Task: estimate the hybrid DFT (HSE06) result for the (101) facet of V<sub>8</sub>W intermetallic [I4/mmm] (11.3-Å-thick slab) (remark: doubtful: it includes the strain energy of another functional's geometry).
Answer: surface energy 2.75 J/m²